Simulation summary

Cu12Y [I4/mmm] by r2SCAN -> shortest Cu–Cu bond length 2.39 Å, nearest-neighbour bond length d(Y–Cu) 2.98 Å
Sr2MgAu3In4 [P-4m2] by r2SCAN -> nearest-neighbour bond length d(Au–In) 2.72 Å, nearest-neighbour bond length d(Mg–In) 2.86 Å, nearest-neighbour bond length d(Sr–Au) 3.44 Å
Y2TaB6 [P6/mmm] by r2SCAN -> shortest B–B bond length 1.78 Å, nearest-neighbour bond length d(Ta–B) 2.54 Å, nearest-neighbour bond length d(Y–B) 2.63 Å
IrSr2Si3 [Fmmm] by r2SCAN -> nearest-neighbour bond length d(Ir–Si) 2.32 Å, nearest-neighbour bond length d(Sr–Si) 3.31 Å
Ba2Ga2As2P [C2/m] by r2SCAN+rVV10 -> nearest-neighbour bond length d(Ga–P) 2.36 Å, nearest-neighbour bond length d(Ga–As) 2.57 Å, nearest-neighbour bond length d(Ba–P) 3.12 Å
Ni2MgLaGe2 [P-3m1] by r2SCAN -> nearest-neighbour bond length d(Ni–Ge) 2.45 Å, nearest-neighbour bond length d(Mg–Ni) 2.61 Å, nearest-neighbour bond length d(La–Ge) 3.16 Å
ScSeO4 [Pc] by r2SCAN -> nearest-neighbour bond length d(Se–O) 1.62 Å, nearest-neighbour bond length d(Sc–O) 1.87 Å
CrBa2Se3 [Pnma] by r2SCAN+rVV10 -> nearest-neighbour bond length d(Cr–Se) 2.50 Å, nearest-neighbour bond length d(Ba–Se) 3.19 Å
Sr3ZnGa2 [Cmmm] by r2SCAN -> nearest-neighbour bond length d(Sr–Ga) 3.35 Å, nearest-neighbour bond length d(Sr–Zn) 3.36 Å
Ru2FeW [P4/mmm] by r2SCAN -> nearest-neighbour bond length d(Fe–Ru) 2.65 Å, nearest-neighbour bond length d(W–Ru) 2.65 Å
B2 IrTi by r2SCAN -> nearest-neighbour bond length d(Ti–Ir) 2.69 Å
LaMgInSn [Pmmm] by r2SCAN -> nearest-neighbour bond length d(La–Sn) 3.31 Å, nearest-neighbour bond length d(Mg–In) 3.31 Å